Relaxed structures from a DFT study of interstitial H at the Σ3 (112)[1-10] symmetric tilt grain boundary in diamond-cubic Si

They can include metastable forms and reference structures, such as a clean host or a free molecule. Learned potentials proposed many of the starting structures, and made any amorphous part.

A periodic cell (HSi224, net moment 1 μB), relaxed in r2SCAN:
225
Lattice="11.549 9.4297 0 -3.8497 9.4297 0 0 0 31.8957" pbc="T T T"
Si -2.777 10.248 0.086
Si 0.86 10.246 0.081
Si 4.92 10.249 0.082
Si 8.559 10.247 0.077
Si 2.888 11.465 0.44
Si 10.589 11.464 0.442
Si -0.957 11.701 0.495
Si 6.74 11.701 0.492
Si 0.898 6.319 1.678
Si 4.88 6.32 1.675
Si -2.182 8.615 1.722
Si 0.271 8.616 1.727
Si 5.51 8.615 1.718
Si 7.964 8.616 1.718
Si 4.745 15.749 1.675
Si 8.732 15.75 1.676
Si -0.961 2.994 2.668
Si 2.893 3.18 2.692
Si 2.891 5.579 2.736
Si 2.886 12.423 2.667
Si 6.739 12.61 2.687
Si 6.739 15.009 2.731
Si -0.961 5.375 2.775
Si 2.887 14.803 2.772
Si 0.992 2.336 3.813
Si 0.939 11.764 3.823
Si 4.839 11.765 3.81
Si 8.636 11.765 3.816
Si -2.802 9.41 3.867
Si 0.883 9.408 3.881
Si 4.889 9.41 3.863
Si 8.581 9.41 3.868
Si 2.893 8.636 4.909
Si 6.742 18.067 4.889
Si -0.962 6.224 4.99
Si 6.735 6.223 4.986
Si 2.892 6.279 4.979
Si 6.739 15.71 4.972
Si -0.966 8.594 5.085
Si 6.73 8.593 5.067
Si 0.971 3.121 6.025
Si 0.961 12.543 6.039
Si 4.815 12.549 6.021
Si 8.657 12.548 6.029
Si 0.974 5.474 6.093
Si 4.806 5.468 6.099
Si 4.822 14.901 6.087
Si 8.652 14.902 6.094
Si -0.957 2.344 7.119
Si 10.597 9.413 7.149
Si -0.966 11.753 7.138
Si 2.896 11.769 7.132
Si 6.731 11.757 7.127
Si 2.901 9.408 7.179
Si -0.971 9.393 7.29
Si 6.727 9.396 7.263
Si 4.811 6.247 8.326
Si 0.972 6.259 8.318
Si 0.988 8.609 8.335
Si 8.685 8.61 8.288
Si 4.819 15.689 8.308
Si 8.653 15.684 8.32
Si -2.922 8.604 8.36
Si 4.803 8.598 8.365
Si -0.957 3.133 9.326
Si 2.881 3.12 9.343
Si 2.902 12.555 9.34
Si 6.727 12.558 9.33
Si -0.96 5.5 9.437
Si 2.899 14.923 9.444
Si 6.73 14.924 9.45
Si 2.886 5.484 9.452
Si 0.953 2.285 10.396
Si 0.97 11.733 10.381
Si 4.819 11.706 10.401
Si 8.661 11.742 10.363
Si 8.675 9.397 10.499
Si -2.928 9.382 10.608
Si 0.982 9.396 10.563
Si 4.833 9.37 10.615
Si -0.954 6.307 11.68
Si 2.878 6.278 11.696
Si 6.765 6.289 11.689
Si -0.96 8.663 11.73
Si 6.713 15.745 11.687
Si 2.892 8.641 11.761
Si 6.811 8.656 11.752
Si 10.518 8.674 11.772
Si 0.969 12.566 12.529
Si 8.658 12.627 12.493
Si 0.931 3.054 12.568
Si 4.843 12.477 12.572
Si 0.948 5.403 12.721
Si 4.823 5.47 12.724
Si 4.825 14.825 12.73
Si 8.654 14.947 12.718
Si 2.895 2.464 13.717
Si 2.883 11.883 13.723
Si 6.814 11.863 13.717
Si 10.507 11.872 13.717
H 0.961 9.537 13.944
Si -0.757 9.573 13.922
Si 2.674 9.565 13.937
Si 7.421 9.572 13.914
Si 9.899 9.58 13.923
Si 0.95 5.3 15.06
Si 4.817 5.422 15.072
Si 4.821 14.725 15.072
Si 8.655 14.866 15.07
Si -1.013 4.043 15.472
Si 2.915 4.05 15.481
Si 2.861 13.47 15.482
Si 6.781 13.461 15.475
Si 6.842 8.614 16.032
Si 10.478 8.62 16.035
Si -0.928 8.61 16.063
Si 2.846 8.598 16.068
Si 0.953 7.195 16.399
Si 8.662 7.168 16.448
Si -2.92 7.371 16.433
Si 4.844 7.362 16.432
Si -1.033 3.116 17.623
Si 2.949 3.12 17.631
Si 2.825 12.542 17.63
Si 6.801 12.54 17.63
Si 2.191 10.249 17.666
Si 7.43 10.243 17.678
Si -0.273 10.253 17.674
Si 9.885 10.25 17.669
Si 0.956 6.274 18.611
Si 4.826 6.419 18.646
Si 4.809 15.683 18.643
Si 8.651 15.85 18.645
Si 0.955 3.869 18.679
Si 4.816 4.046 18.733
Si 4.813 13.284 18.691
Si 8.66 13.477 18.733
Si -0.937 7.1 19.768
Si 2.858 7.097 19.754
Si 6.77 7.095 19.788
Si -0.882 9.457 19.832
Si 2.81 9.453 19.811
Si 6.819 9.452 19.836
Si 10.507 9.453 19.812
Si 6.703 16.526 19.774
Si 0.952 0.804 20.85
Si 0.957 3.163 20.922
Si 4.804 10.227 20.855
Si 0.967 12.631 20.946
Si 4.81 12.583 20.932
Si 8.665 12.632 20.946
Si 0.976 10.262 21.032
Si 8.676 10.264 21.034
Si 2.877 3.961 22.037
Si -0.956 6.321 21.987
Si 2.879 6.313 21.967
Si 6.744 6.317 22.001
Si 6.728 13.39 22.042
Si 6.729 15.742 21.981
Si -0.954 3.966 22.052
Si 2.897 13.391 22.055
Si -2.896 7.095 23.075
Si 0.972 7.106 23.088
Si 4.799 7.091 23.076
Si 8.671 7.106 23.098
Si -2.908 9.457 23.116
Si 4.79 9.452 23.12
Si 0.981 9.465 23.234
Si 8.681 9.466 23.236
Si -0.987 10.254 24.243
Si 6.712 10.253 24.243
Si -0.957 3.187 24.28
Si 2.879 3.174 24.259
Si 2.909 10.265 24.343
Si 10.609 10.267 24.342
Si 2.892 12.614 24.283
Si 6.729 12.603 24.262
Si 0.976 6.308 25.291
Si 4.794 6.304 25.284
Si 4.826 15.738 25.298
Si 8.647 15.736 25.283
Si 0.971 3.943 25.405
Si 4.8 3.937 25.393
Si 4.821 13.373 25.407
Si 8.651 13.368 25.393
Si -0.966 7.121 26.312
Si 6.731 7.121 26.312
Si 2.888 7.161 26.361
Si 6.74 16.592 26.362
Si -0.981 9.463 26.451
Si 6.718 9.463 26.451
Si 2.896 9.492 26.607
Si 10.596 9.494 26.606
Si 0.994 3.135 27.644
Si 0.929 12.564 27.636
Si 4.844 12.564 27.645
Si 8.629 12.565 27.636
Si -2.818 10.201 27.73
Si 0.885 10.199 27.703
Si 4.881 10.2 27.729
Si 8.585 10.2 27.701
Si -0.963 6.236 28.44
Si 6.734 6.236 28.44
Si 2.888 6.426 28.546
Si 6.739 15.856 28.545
Si -0.964 3.917 28.66
Si 2.888 4.066 28.682
Si 2.885 13.346 28.659
Si 6.739 13.497 28.681
Si -2.809 6.999 29.669
Si 0.885 6.998 29.665
Si 4.889 6.999 29.668
Si 4.735 16.428 29.663
Si -2.192 9.287 29.875
Si 0.273 9.287 29.865
Si 5.507 9.286 29.873
Si 7.972 9.288 29.862
Si -0.961 3.995 31.01
Si 2.889 4.148 31.019
Si 2.887 13.425 31.009
Si 6.739 13.579 31.018
Si 0.918 5.397 31.42
Si 4.859 5.396 31.42
Si 4.767 14.826 31.418
Si 8.71 14.826 31.421

A periodic cell (HSi224, net moment 1 μB), relaxed in r2SCAN:
225
Lattice="11.549 9.4297 0 -3.8497 9.4297 0 0 0 31.8957" pbc="T T T"
Si -2.782 10.258 0.109
Si 0.859 10.255 0.109
Si 4.922 10.258 0.112
Si 8.56 10.255 0.111
Si 2.888 11.472 0.47
Si 10.586 11.475 0.469
Si -0.961 11.707 0.519
Si 6.742 11.709 0.522
Si 0.889 6.327 1.704
Si 4.879 6.328 1.702
Si -2.195 8.622 1.738
Si 0.255 8.621 1.741
Si 5.514 8.622 1.741
Si 4.744 15.756 1.707
Si 8.726 15.757 1.701
Si 7.967 8.624 1.752
Si -0.969 3.002 2.696
Si 2.884 3.186 2.713
Si 2.882 12.431 2.695
Si 6.738 12.617 2.717
Si -0.969 5.382 2.802
Si 2.884 5.582 2.752
Si 2.883 14.811 2.8
Si 6.737 15.015 2.761
Si 0.984 2.343 3.837
Si 0.929 11.768 3.842
Si 4.836 11.771 3.833
Si -2.814 9.417 3.88
Si 0.862 9.412 3.89
Si 4.885 9.415 3.88
Si 8.575 9.416 3.906
Si 8.632 11.772 3.852
Si 2.875 8.632 4.885
Si 6.743 18.073 4.92
Si -0.974 6.231 5.016
Si 6.728 6.229 5.014
Si 2.88 6.279 4.99
Si 6.738 15.716 5.001
Si -0.986 8.6 5.103
Si 6.718 8.6 5.098
Si 0.959 3.127 6.049
Si 4.812 12.554 6.043
Si 0.964 5.479 6.112
Si 4.791 5.469 6.111
Si 0.95 12.545 6.057
Si 8.652 12.553 6.069
Si 4.819 14.908 6.109
Si 8.646 14.908 6.131
Si 2.871 9.401 7.132
Si 2.889 11.755 7.128
Si -0.96 2.35 7.16
Si 10.604 9.418 7.182
Si -0.979 11.76 7.16
Si 6.721 11.762 7.161
Si -0.997 9.4 7.306
Si 6.708 9.402 7.298
Si 4.792 6.245 8.335
Si 0.959 6.266 8.333
Si 0.972 8.615 8.31
Si 4.744 8.596 8.334
Si 8.686 8.618 8.302
Si 4.816 15.694 8.329
Si -2.923 8.609 8.424
Si 8.649 15.688 8.36
Si 2.899 12.529 9.335
Si -0.957 3.137 9.372
Si 2.866 3.129 9.364
Si 6.717 12.565 9.366
Si 2.887 14.883 9.415
Si -0.96 5.506 9.474
Si 2.869 5.494 9.473
Si 6.722 14.93 9.483
Si 0.955 2.284 10.444
Si 0.961 11.75 10.388
Si 4.81 11.707 10.437
Si 8.651 11.76 10.407
Si 0.959 9.409 10.522
Si 8.686 9.413 10.505
Si 4.72 9.37 10.563
Si -2.921 9.382 10.695
Si 6.724 8.538 11.44
Si 6.759 6.218 11.644
Si -0.929 6.317 11.716
Si 2.854 6.31 11.711
Si 6.705 15.739 11.727
Si -0.901 8.68 11.785
Si 2.8 8.671 11.791
Si 10.493 8.673 11.837
Si 0.97 12.636 12.519
Si 8.683 12.647 12.539
Si 0.982 3.038 12.624
Si 4.827 12.427 12.638
Si 4.808 5.524 12.731
Si 0.967 5.394 12.764
Si 4.814 14.799 12.757
Si 8.67 14.97 12.751
H 6.85 9.02 12.975
Si -1.003 2.476 13.764
Si 2.976 2.454 13.751
Si 2.817 11.881 13.753
Si 6.842 11.953 13.81
Si -0.267 9.591 13.948
Si 2.201 9.592 13.95
Si 9.966 9.627 14.016
Si 7.616 9.826 14.352
Si 0.974 5.314 15.104
Si 4.828 5.465 15.087
Si 4.8 14.769 15.103
Si 8.679 14.916 15.105
Si -0.998 4.072 15.516
Si 2.946 4.064 15.504
Si 2.851 13.489 15.506
Si 6.782 13.555 15.534
Si -0.836 8.648 16.073
Si 2.795 8.645 16.066
Si 10.516 8.646 16.109
Si 6.865 8.654 16.213
Si 4.822 7.422 16.432
Si 0.979 7.189 16.481
Si 8.686 7.196 16.507
Si -2.855 7.43 16.452
Si -1.017 3.143 17.667
Si 2.971 3.145 17.662
Si -0.246 10.278 17.717
Si 2.208 10.278 17.707
Si 9.898 10.281 17.733
Si 2.836 12.574 17.663
Si 6.814 12.586 17.674
Si 7.451 10.294 17.798
Si 0.977 3.881 18.722
Si 0.978 6.28 18.679
Si 4.831 6.467 18.661
Si 4.822 13.312 18.735
Si 4.831 15.707 18.696
Si 8.687 15.893 18.671
Si 4.83 4.087 18.763
Si 8.679 13.517 18.773
Si -0.914 7.125 19.817
Si 2.877 7.124 19.8
Si 6.78 7.134 19.818
Si 6.732 16.554 19.81
Si -0.862 9.482 19.873
Si 2.828 9.479 19.852
Si 6.834 9.492 19.935
Si 10.527 9.479 19.868
Si 0.973 0.821 20.899
Si 4.81 10.254 20.919
Si 0.974 3.178 20.965
Si 4.819 12.609 20.975
Si 0.981 12.664 20.978
Si 8.681 12.662 20.986
Si 0.994 10.294 21.069
Si 8.703 10.293 21.103
Si -0.941 6.342 22.032
Si 2.897 6.336 22.009
Si 6.754 6.344 22.031
Si 6.748 15.764 22.016
Si -0.937 3.988 22.092
Si 2.892 3.984 22.075
Si 2.907 13.419 22.094
Si 6.742 13.413 22.08
Si -2.881 7.113 23.119
Si 0.988 7.13 23.125
Si 4.814 7.114 23.119
Si 8.685 7.129 23.127
Si -2.893 9.474 23.163
Si 4.797 9.474 23.174
Si 0.996 9.49 23.27
Si 8.701 9.487 23.293
Si -0.944 3.205 24.319
Si 2.892 3.193 24.295
Si -0.971 10.273 24.281
Si 6.725 10.273 24.287
Si 2.902 12.635 24.32
Si 6.741 12.622 24.299
Si 2.917 10.286 24.39
Si 10.628 10.285 24.392
Si 0.988 6.327 25.326
Si 4.805 6.322 25.324
Si 4.836 15.755 25.328
Si 8.657 15.751 25.324
Si 0.983 3.962 25.439
Si 4.811 3.955 25.431
Si 4.831 13.391 25.441
Si 8.662 13.384 25.43
Si -0.955 7.137 26.347
Si 6.743 7.137 26.348
Si 2.898 7.178 26.398
Si 6.748 16.607 26.397
Si -0.97 9.479 26.487
Si 6.728 9.478 26.491
Si 2.902 9.509 26.648
Si 10.608 9.508 26.65
Si 1.002 3.148 27.677
Si 0.892 10.213 27.741
Si 8.594 10.213 27.741
Si 0.936 12.577 27.671
Si 4.851 12.577 27.678
Si 8.636 12.577 27.67
Si -2.807 10.215 27.765
Si 4.889 10.214 27.765
Si -0.956 6.248 28.472
Si 6.742 6.248 28.473
Si 2.894 6.439 28.579
Si 6.744 15.867 28.578
Si -0.957 3.929 28.69
Si 2.894 4.08 28.714
Si 2.892 13.359 28.692
Si 6.744 13.508 28.713
Si -2.804 7.009 29.698
Si 0.891 7.009 29.698
Si 4.896 7.009 29.7
Si 4.741 16.438 29.698
Si -2.187 9.296 29.905
Si 0.276 9.297 29.896
Si 5.513 9.297 29.906
Si 7.976 9.297 29.897
Si -0.96 4.005 31.038
Si 2.89 4.158 31.049
Si 2.891 13.434 31.04
Si 6.741 13.587 31.049
Si 0.918 5.404 31.449
Si 4.862 5.404 31.449
Si 8.711 14.834 31.448
Si 4.77 14.835 31.451

A periodic cell (HSi224, net moment 1 μB), relaxed in r2SCAN:
225
Lattice="11.549 9.4297 0 -3.8497 9.4297 0 0 0 31.8957" pbc="T T T"
Si -2.779 10.247 0.088
Si 0.86 10.246 0.079
Si 4.919 10.248 0.09
Si 8.558 10.244 0.085
Si 2.887 11.462 0.444
Si 10.588 11.461 0.444
Si -0.958 11.699 0.498
Si 6.74 11.699 0.499
Si 0.9 6.317 1.68
Si 4.882 6.317 1.679
Si -2.181 8.613 1.718
Si 0.275 8.614 1.718
Si 5.514 8.612 1.719
Si 7.968 8.612 1.726
Si 4.747 15.746 1.682
Si 8.733 15.748 1.679
Si -0.96 2.989 2.669
Si 2.895 3.178 2.693
Si 2.893 5.577 2.738
Si 2.888 12.419 2.67
Si 6.744 12.607 2.694
Si 6.742 15.006 2.737
Si -0.958 5.369 2.773
Si 2.888 14.797 2.773
Si 0.994 2.332 3.812
Si 0.941 11.763 3.826
Si 4.842 11.761 3.812
Si 8.641 11.758 3.821
Si -2.8 9.407 3.861
Si 0.897 9.406 3.866
Si 4.896 9.406 3.861
Si 8.584 9.402 3.879
Si 2.904 8.634 4.903
Si 6.75 18.061 4.897
Si -0.956 6.217 4.984
Si 6.737 6.213 4.985
Si 2.897 6.277 4.979
Si 6.745 15.704 4.978
Si -0.953 8.588 5.053
Si 6.728 8.58 5.069
Si 0.973 3.118 6.023
Si 0.964 12.544 6.043
Si 4.822 12.544 6.023
Si 8.664 12.535 6.036
Si 0.979 5.47 6.09
Si 4.808 5.469 6.104
Si 4.824 14.897 6.086
Si 8.662 14.889 6.091
Si -0.946 2.336 7.128
Si 6.735 11.728 7.121
Si -0.965 11.753 7.138
Si 2.901 11.77 7.132
Si -0.945 9.392 7.24
Si 2.92 9.409 7.17
Si 10.615 9.406 7.16
Si 6.722 9.375 7.265
Si 4.812 6.249 8.334
Si 0.978 6.258 8.311
Si -2.866 8.587 8.317
Si 1.001 8.608 8.293
Si 8.688 8.605 8.285
Si 4.823 15.682 8.307
Si 8.67 15.664 8.315
Si 4.799 8.599 8.398
Si -0.939 3.125 9.337
Si 2.876 3.124 9.346
Si 6.732 12.512 9.323
Si 2.906 12.56 9.339
Si -0.943 5.492 9.441
Si 2.902 14.928 9.449
Si 6.737 14.865 9.407
Si 2.885 5.489 9.457
Si 0.964 2.27 10.418
Si 0.969 11.746 10.371
Si 4.812 11.704 10.416
Si 8.678 11.746 10.379
Si -2.81 9.363 10.548
Si 0.999 9.402 10.503
Si 8.672 9.404 10.491
Si 4.817 9.373 10.667
Si 6.76 17.967 11.472
Si 6.716 15.647 11.63
Si -0.927 6.291 11.686
Si 2.851 6.296 11.699
Si 6.763 6.312 11.691
Si -0.863 8.655 11.747
Si 2.828 8.663 11.789
Si 6.825 8.672 11.784
Si 0.952 12.637 12.499
Si 8.642 12.629 12.513
Si 0.945 2.986 12.618
Si 4.789 12.462 12.596
Si 0.958 5.356 12.74
Si 4.809 5.526 12.722
Si 4.803 14.819 12.734
Si 8.663 14.95 12.715
H 10.505 8.991 12.991
Si 2.956 2.442 13.729
Si 2.797 11.879 13.728
Si 6.773 11.901 13.738
Si 10.479 11.94 13.788
Si -0.278 9.583 13.919
Si 2.19 9.585 13.933
Si 7.342 9.619 13.981
Si 9.676 9.836 14.354
Si 0.963 5.318 15.082
Si 4.801 5.452 15.075
Si 4.803 14.748 15.079
Si 8.635 14.911 15.071
Si 2.922 4.048 15.484
Si -1.02 4.115 15.507
Si 2.836 13.487 15.48
Si 6.767 13.495 15.493
Si -0.874 8.64 16.041
Si 2.765 8.639 16.051
Si 6.795 8.641 16.081
Si 10.439 8.636 16.187
Si -2.906 7.428 16.414
Si 4.783 7.405 16.421
Si 0.948 7.19 16.457
Si 8.613 7.179 16.483
Si -1.049 3.143 17.642
Si 2.937 3.132 17.642
Si 2.806 12.566 17.636
Si 6.786 12.569 17.648
Si -0.282 10.266 17.692
Si 2.174 10.272 17.685
Si 7.408 10.272 17.718
Si 9.852 10.284 17.759
Si 4.791 6.45 18.644
Si 8.643 15.891 18.64
Si 0.944 3.874 18.701
Si 4.797 4.073 18.74
Si 0.942 6.272 18.653
Si 4.792 13.302 18.707
Si 8.645 13.512 18.747
Si 4.78 15.697 18.673
Si -0.953 7.116 19.789
Si 2.84 7.115 19.779
Si 6.737 7.116 19.8
Si -0.897 9.472 19.85
Si 2.793 9.471 19.828
Si 6.688 16.554 19.781
Si 6.797 9.472 19.868
Si 10.49 9.481 19.883
Si 0.946 0.816 20.889
Si 0.946 3.172 20.944
Si 4.783 10.241 20.88
Si 4.792 12.597 20.947
Si 0.961 10.283 21.046
Si 0.952 12.652 20.954
Si 8.648 12.655 20.961
Si 8.648 10.285 21.077
Si -0.973 6.333 22.005
Si 2.867 6.327 21.987
Si 6.723 6.332 22.012
Si 6.716 15.758 21.987
Si -0.968 3.978 22.067
Si 2.865 3.976 22.052
Si 2.881 13.407 22.068
Si 6.711 13.406 22.056
Si 0.958 7.12 23.101
Si 4.785 7.104 23.097
Si 8.656 7.121 23.104
Si -2.916 9.465 23.145
Si 4.774 9.464 23.142
Si 8.638 16.534 23.092
Si 0.969 9.479 23.246
Si 8.661 9.479 23.268
Si -0.969 3.196 24.294
Si 2.869 3.184 24.272
Si -0.995 10.264 24.262
Si 6.693 10.264 24.268
Si 2.88 12.624 24.295
Si 6.716 12.614 24.275
Si 2.894 10.275 24.36
Si 10.597 10.276 24.362
Si 0.965 6.317 25.302
Si 4.783 6.312 25.3
Si 4.814 15.746 25.304
Si 8.634 15.742 25.297
Si 4.79 3.945 25.406
Si 0.961 3.952 25.415
Si 4.809 13.382 25.418
Si 8.64 13.375 25.406
Si -0.977 7.127 26.323
Si 6.722 7.128 26.324
Si 2.877 7.168 26.373
Si 6.728 16.598 26.372
Si -0.988 9.469 26.465
Si 6.705 9.469 26.47
Si 2.886 9.498 26.62
Si 10.587 9.499 26.622
Si 0.921 12.567 27.646
Si 8.621 12.567 27.646
Si 0.987 3.139 27.652
Si -2.825 10.205 27.741
Si 0.877 10.203 27.714
Si 4.869 10.205 27.745
Si 8.575 10.204 27.715
Si 4.835 12.568 27.654
Si -0.971 6.238 28.448
Si 6.728 6.238 28.449
Si 2.881 6.428 28.555
Si 6.731 15.858 28.555
Si -0.971 3.919 28.667
Si 2.881 4.069 28.689
Si 2.878 13.349 28.668
Si 6.73 13.499 28.69
Si -2.816 7 29.676
Si 0.878 6.998 29.673
Si 4.883 7 29.677
Si 4.728 16.428 29.673
Si -2.196 9.287 29.881
Si 0.267 9.288 29.869
Si 5.501 9.287 29.884
Si 7.965 9.288 29.872
Si -0.965 3.994 31.015
Si 2.885 4.147 31.024
Si 2.884 13.425 31.016
Si 6.735 13.578 31.025
Si 0.914 5.394 31.424
Si 4.855 5.394 31.425
Si 4.763 14.825 31.425
Si 8.706 14.824 31.426

A periodic cell (HSi224, net moment 1 μB), relaxed in r2SCAN:
225
Lattice="11.549 9.4297 0 -3.8497 9.4297 0 0 0 31.8957" pbc="T T T"
Si -2.78 10.229 0.078
Si 0.858 10.226 0.075
Si 4.919 10.229 0.077
Si 8.557 10.226 0.074
Si 2.886 11.445 0.435
Si 10.586 11.445 0.434
Si -0.959 11.682 0.487
Si 6.739 11.681 0.486
Si 0.894 6.298 1.673
Si 4.88 6.299 1.668
Si -2.187 8.594 1.711
Si 0.267 8.595 1.72
Si 5.512 8.594 1.71
Si 7.966 8.595 1.718
Si 4.743 15.727 1.672
Si 8.729 15.728 1.669
Si -0.966 2.97 2.663
Si 2.889 3.157 2.684
Si 2.889 5.556 2.727
Si 2.883 12.401 2.663
Si 6.738 12.585 2.682
Si 6.737 14.983 2.725
Si -0.965 5.351 2.768
Si 2.884 14.781 2.768
Si 0.988 2.31 3.802
Si 0.934 11.74 3.817
Si 4.837 11.741 3.803
Si 8.633 11.738 3.814
Si -2.81 9.384 3.854
Si 0.878 9.384 3.877
Si 4.89 9.386 3.853
Si 8.577 9.382 3.875
Si 2.895 8.61 4.893
Si 6.743 18.034 4.891
Si -0.968 6.196 4.983
Si 6.731 6.197 4.983
Si 2.89 6.253 4.968
Si 6.737 15.678 4.966
Si -0.978 8.567 5.072
Si 6.722 8.568 5.072
Si 0.965 3.091 6.013
Si 0.956 12.517 6.035
Si 4.814 12.523 6.014
Si 8.654 12.514 6.031
Si 0.971 5.443 6.077
Si 4.801 5.442 6.094
Si 4.818 14.875 6.081
Si 8.648 14.869 6.09
Si -0.974 11.724 7.13
Si 2.895 11.742 7.12
Si 6.724 11.726 7.13
Si 10.593 11.728 7.109
Si 2.909 9.381 7.158
Si 10.605 9.37 7.155
Si -0.983 9.364 7.274
Si 6.717 9.366 7.273
Si 0.967 6.226 8.297
Si 4.804 6.219 8.323
Si 0.988 8.578 8.279
Si 8.683 8.579 8.288
Si 8.651 15.641 8.318
Si 4.815 15.66 8.303
Si -2.912 8.562 8.38
Si 4.79 8.569 8.383
Si -0.951 3.073 9.314
Si 2.87 3.091 9.336
Si 2.902 12.528 9.327
Si 6.719 12.524 9.335
Si -0.956 5.433 9.408
Si 2.875 5.456 9.443
Si 2.894 14.896 9.438
Si 6.724 14.889 9.447
Si 0.956 2.232 10.402
Si 0.966 11.714 10.357
Si 4.807 11.675 10.411
Si 8.66 11.709 10.359
Si 0.988 9.366 10.486
Si 8.676 9.367 10.499
Si -2.895 9.325 10.647
Si 4.809 9.342 10.645
Si -0.931 6.213 11.642
Si 2.852 6.272 11.68
Si 6.759 6.266 11.683
Si -0.876 8.559 11.695
Si 6.699 15.697 11.687
Si 2.828 8.633 11.763
Si 6.811 8.633 11.754
Si 10.516 8.631 11.775
Si 0.971 12.598 12.492
Si 8.654 12.6 12.486
Si 0.939 2.969 12.592
Si 4.801 12.41 12.598
Si 0.969 5.33 12.721
Si 4.796 5.49 12.711
Si 4.802 14.77 12.731
Si 8.659 14.917 12.7
Si -0.887 11.638 13.531
Si 2.802 11.83 13.728
Si 6.807 11.846 13.716
Si 10.494 11.836 13.724
Si -0.252 9.406 13.843
Si 2.203 9.529 13.91
Si 9.887 9.548 13.921
Si 7.426 9.559 13.913
H 2.978 2.84 14.944
Si 0.889 5.325 15.056
Si 4.856 5.485 15.06
Si 4.8 14.702 15.07
Si 8.652 14.854 15.053
Si -1.028 4.014 15.474
Si 2.833 13.446 15.477
Si 6.774 13.454 15.469
Si 2.905 4.472 15.82
Si -0.89 8.633 16.017
Si 2.772 8.598 16.031
Si 6.847 8.642 16.04
Si 10.469 8.601 16.033
Si 0.922 7.178 16.445
Si 8.644 7.155 16.443
Si -2.898 7.388 16.383
Si 4.831 7.425 16.398
Si -1.028 3.109 17.632
Si -0.287 10.278 17.642
Si 2.814 12.538 17.633
Si 6.806 12.549 17.63
Si 2.951 3.165 17.714
Si 2.172 10.245 17.656
Si 9.893 10.244 17.671
Si 7.446 10.258 17.683
Si 0.951 6.259 18.633
Si 4.812 6.442 18.614
Si 4.803 15.681 18.641
Si 8.664 15.872 18.616
Si 0.938 3.872 18.719
Si 4.808 13.282 18.685
Si 8.665 13.492 18.725
Si 4.836 4.07 18.768
Si -0.939 7.117 19.767
Si 2.855 7.097 19.752
Si 6.759 7.102 19.773
Si -0.887 9.474 19.812
Si 2.802 9.452 19.801
Si 6.822 9.457 19.833
Si 10.509 9.45 19.814
Si 6.708 16.524 19.756
Si 4.8 10.224 20.846
Si 0.951 0.801 20.853
Si 0.943 3.156 20.949
Si 4.807 12.58 20.927
Si 8.665 12.64 20.94
Si 0.972 10.268 21.021
Si 8.677 10.27 21.029
Si 0.978 12.637 20.966
Si 2.875 3.96 22.04
Si -0.964 6.327 21.984
Si 2.879 6.312 21.964
Si 6.74 6.318 21.989
Si 6.726 13.387 22.036
Si 6.73 15.739 21.967
Si -0.964 3.972 22.062
Si 2.905 13.393 22.066
Si 0.969 7.105 23.081
Si 4.799 7.087 23.074
Si 8.671 7.105 23.083
Si 4.788 9.447 23.112
Si -2.91 9.45 23.116
Si 8.647 16.52 23.076
Si 0.978 9.464 23.223
Si 8.681 9.465 23.229
Si -0.988 10.248 24.239
Si 6.71 10.247 24.238
Si -0.964 3.184 24.285
Si 2.878 3.168 24.259
Si 2.906 10.259 24.335
Si 10.607 10.263 24.339
Si 2.896 12.609 24.287
Si 6.728 12.596 24.257
Si 0.974 6.302 25.284
Si 4.793 6.296 25.28
Si 4.825 15.731 25.286
Si 8.642 15.727 25.282
Si 0.969 3.937 25.402
Si 4.8 3.929 25.391
Si 4.823 13.366 25.406
Si 8.645 13.36 25.395
Si -0.968 7.111 26.307
Si 6.731 7.111 26.307
Si 2.886 7.151 26.356
Si -0.982 9.453 26.446
Si 6.717 9.453 26.445
Si 6.736 16.583 26.358
Si 2.894 9.482 26.599
Si 10.594 9.485 26.602
Si 0.992 3.123 27.639
Si 0.927 12.551 27.632
Si 4.844 12.552 27.641
Si 8.625 12.552 27.634
Si -2.819 10.189 27.724
Si 0.884 10.187 27.698
Si 4.879 10.188 27.722
Si 8.582 10.188 27.698
Si -0.966 6.222 28.434
Si 6.734 6.221 28.433
Si 2.886 6.412 28.54
Si 6.736 15.843 28.541
Si -0.966 3.903 28.654
Si 2.886 4.053 28.676
Si 2.884 13.332 28.654
Si 6.736 13.483 28.68
Si -2.811 6.984 29.663
Si 0.883 6.982 29.66
Si 4.888 6.983 29.662
Si 4.732 16.412 29.66
Si -2.193 9.271 29.867
Si 0.271 9.271 29.858
Si 5.505 9.271 29.866
Si 7.969 9.271 29.857
Si -0.964 3.978 31.004
Si 2.887 4.131 31.013
Si 2.886 13.407 31.003
Si 6.736 13.562 31.015
Si 0.915 5.379 31.414
Si 4.857 5.378 31.413
Si 4.764 14.809 31.414
Si 8.707 14.808 31.414
